1. diffusion of the O self-interstitial along the (01-12) twin boundary in corundum Al2O3, q = 0 e: r2SCAN meta-GGA (remark: this method missed its lab check) E<sub>seg</sub> relative to the same defect in bulk Al<sub>2</sub>O<sub>3</sub> (negative = bound) -0.82 eV